| Formula | System | Theory | Remark | Sr segregation energy relative to the central layer of the film, negative for favorable segregation [eV per Sr] |
|---|---|---|---|---|
| freestanding Hf0.5Zr0.5O2 membrane with (001) faces and 6 cation layers, derived from the antipolar orthorhombic Pbca polymorph | (hkl) relative to a 10.0 Å × 5.2 Å × 5.1 Å cell, planes alternately Hf and Zr, adsorbate-free, 1 Sr on Hf sites with 1 V_O per 53 Å² cell, dopants one cation layer below the surface | PBEsol on r2SCAN+rVV10 geometries | the same calculation in r2SCAN+rVV10 missed its lab check; includes a lasting rearrangement of the host; the doped film is only metastable with the dopants in the middle; includes a rearrangement of a face with the dopants in the middle | -1.180 |